DFT results

| crystal | symmetry | functional | DOS near E<sub>F</sub> (about ±0.4 eV) [states/eV per atom] |
|---|---|---|---|
| InGa3 | P4mm | vdW-DF-cx | 0.378 |